We ran DFT (r2SCAN) on trigonal NiFeMn in No. 156 (remark: doubtful: it includes the strain energy of another functional's geometry) and found that its formation energy is 0.4 eV per atom.
We ran PET-OMAD-S (machine-learned potential) on In2Ga2As3Sb in Amm2 and found that its formation energy is -0.2 eV per atom.
When orthorhombic TaHfSi in No. 62 is calculated with optB88-vdW (remark: doubtful: it includes the strain energy of another functional's geometry), the formation energy is -0.6 eV per atom.
When Ga3AsPN in P21 is calculated with DFT-PBEsol, the formation energy is -0.3 eV per atom.
We ran MACE-MPA-0 (machine-learned potential) on tetragonal ordered BaTi₀.₅Zr₀.₅O₃ in No. 123 and found that its formation energy is -3.3 eV per atom.
We ran DFT-PBE on Cs2InAlBrCl5 in I4mm and found that its formation energy is -1.6 eV per atom.
We ran PET-OMat-S (machine-learned potential) on orthorhombic Li₄C₂PN₃ in No. 38 and found that its formation energy is -0.5 eV per atom.
We ran revPBE on monoclinic MnKS₂ in No. 15 (remark: doubtful: it includes the strain energy of another functional's geometry) and found that its formation energy is -0.9 eV per atom.
When Ba2SrCaNb4O12 in I4/mmm is calculated with DFT (r2SCAN), the formation energy is -3.1 eV per atom.
In experiments on PbO (Pbcm), the formation enthalpy is -218.1 kJ/mol (massicot, 298.15 K). We ran r2SCAN+rVV10 on β-PbO in No. 57 and found that its formation energy is -1.3 eV per atom.
We ran DFT (LDA) on orthorhombic Mo₂NbTi in No. 44 and found that its formation energy is -0.1 eV per atom.
When an ultrathin sheet of monoclinic SnHfSe₄ in No. 12 (thickness 1 layer) is calculated with DFT (LDA) (remark: doubtful: it includes the strain energy of another functional's geometry), the formation energy is -0.7 eV per atom.
When orthorhombic ScKBr₄ in No. 65 is calculated with DFT-PBE, the formation energy is -1.8 eV per atom.
When monoclinic WNbS₂Se₂ in No. 8 is calculated with optB86b-vdW (remark: doubtful: it includes the strain energy of another functional's geometry), the formation energy is -0.9 eV per atom.
We ran DFT-PBEsol on In2GaAl3N6 in Cm and found that its formation energy is -0.8 eV per atom.
We ran DFT (LDA) on monoclinic ordered Sc₀.₅In₀.₅N in No. 12 and found that its formation energy is -1.1 eV per atom.